Calculated properties

At the SevenNet-0+D3(BJ) (machine-learned potential) level, triclinic Zn4Sn4PNAs6 in #1 shows a volume of 23.1 Å³ per atom.
At the rSCAN level, tetragonal ditantalum silicide (Ta2Si) in #140 shows a density of states within about 0.2 eV of the Fermi level of 0.515 states/eV per atom.